{"formula": "Y6NiSiGe", "sg": "P-6, no. 174", "xc": "optB86b-vdW", "DOS near E_F (about ±0.4 eV) [states/eV per atom]": 1.260}
{"formula": "Ni2Au2In", "sg": "C2/c", "case": "Ag substituting for Au (next to 2 Au, 2 In and 6 Ni), 1 in 12", "xc": "mBEEF", "DOS near E_F (about ±0.4 eV) [states/eV per atom]": 0.638}
{"formula": "MgCu9Sn2", "sg": "R-3m, no. 166", "xc": "vdW-DF-cx", "DOS near E_F (about ±0.4 eV) [states/eV per atom]": 0.343}
{"formula": "fluorite-type cobalt disilicide", "case": "Ir at the Co position, 1 in every 8 substituted", "xc": "DFT-PBEsol", "DOS near E_F (about ±0.4 eV) [states/eV per atom]": 0.356}
{"formula": "Zr3NiIrPdAl3", "sg": "P-6, no. 174", "xc": "vdW-DF", "DOS near E_F (about ±0.4 eV) [states/eV per atom]": 0.482}
{"formula": "BaZnAl3", "sg": "I4mm", "xc": "DFT (r2SCAN)", "DOS near E_F (about ±0.4 eV) [states/eV per atom]": 0.340}
{"formula": "L10 AuCu", "case": "Cd at the Au position, 1 in every 16 substituted", "xc": "DFT-PBEsol", "DOS near E_F (about ±0.4 eV) [states/eV per atom]": 0.289}
{"formula": "Mo2VReS8", "sg": "Cm", "xc": "TASK", "DOS near E_F (about ±0.4 eV) [states/eV per atom]": 0.361}
{"formula": "In2B2As3Sb", "sg": "P1, no. 1", "xc": "LDA+SOC", "DOS near E_F (about ±0.4 eV) [states/eV per atom]": 0.180}
{"formula": "Pd6InSb", "sg": "P-6m2, no. 187", "case": "neutral Pd vacancy (site 1 of 2), periodic cell with 24 atoms", "xc": "DFT-PBEsol", "DOS near E_F (about ±0.4 eV) [states/eV per atom]": 0.445}
{"formula": "Ti2VS3", "sg": "P6322, no. 182", "xc": "DFT (LDA)", "DOS near E_F (about ±0.4 eV) [states/eV per atom]": 0.698}
{"formula": "Ti6RhCu", "sg": "Fmmm, no. 69", "case": "Ni at the Cu position, 1 in every 4 substituted", "xc": "DFT-PBEsol", "DOS near E_F (about ±0.4 eV) [states/eV per atom]": 1.041}
{"formula": "Nb4Pt", "sg": "Fmmm", "xc": "rev-vdW-DF2", "DOS near E_F (about ±0.4 eV) [states/eV per atom]": 0.982}
{"formula": "SrRhGeSi2", "sg": "I4mm, no. 107", "case": "As at the Si position, 1 in every 10 substituted", "xc": "AM05", "DOS near E_F (about ±0.4 eV) [states/eV per atom]": 0.352}
{"formula": "SrPd2P4", "sg": "I4/mmm, no. 139", "xc": "vdW-DF-C09", "DOS near E_F (about ±0.4 eV) [states/eV per atom]": 0.236, "polycrystalline shear modulus in the Voigt-Reuss-Hill approximation [GPa]": 30.57, "VRH Young's modulus [GPa]": 83.29, "C11 [GPa]": 175.3, "C12 [GPa]": 52.25, "C13 [GPa]": 77.38}
{"formula": "W2Mo5C7", "sg": "P-6m2", "case": "Si substituting for C (site 2 of 4), 4.76% Si", "xc": "DFT-PBEsol", "DOS near E_F (about ±0.4 eV) [states/eV per atom]": 0.237}
{"formula": "cubic Laves phase TiCo2", "case": "Sc at the Co position, 1 in every 16 substituted", "xc": "r2SCAN+rVV10", "DOS near E_F (about ±0.4 eV) [states/eV per atom]": 1.333}
{"formula": "Si4CGe3", "sg": "P-4m2, no. 115", "case": "P at the Ge position (site 1 of 2), 1 in every 12 substituted", "xc": "DFT-PBEsol", "DOS near E_F (about ±0.4 eV) [states/eV per atom]": 0.155}
{"formula": "NbIrCu4", "sg": "F-43m, no. 216", "case": "Pd at the Cu position, 1 in every 16 substituted", "xc": "DFT (LDA)", "DOS near E_F (about ±0.4 eV) [states/eV per atom]": 0.417}
{"formula": "Nb3Mo4", "sg": "R-3, no. 148", "case": "Ta at the Nb position, doped with 8.33% tantalum", "xc": "hybrid DFT (HSE06)", "DOS near E_F (about ±0.4 eV) [states/eV per atom]": 0.506}
{"formula": "Ba2Ti2Fe2As4O", "sg": "Fmmm, no. 69", "xc": "N12", "DOS near E_F (about ±0.4 eV) [states/eV per atom]": 0.686}
{"formula": "MnFe3Pt2Al6", "sg": "I4mm", "xc": "BEEF-vdW", "DOS near E_F (about ±0.4 eV) [states/eV per atom]": 0.644, "degree of spin polarisation around E_F [%]": -41.71, "highest spin moment of any atom [μ_B]": 1.717}
{"formula": "Ba6PdAg5", "sg": "C2/m", "xc": "DFT-PBEsol", "DOS near E_F (about ±0.4 eV) [states/eV per atom]": 0.769}
{"formula": "TiRuP", "sg": "P31m, no. 157", "xc": "MS0", "DOS near E_F (about ±0.4 eV) [states/eV per atom]": 0.566}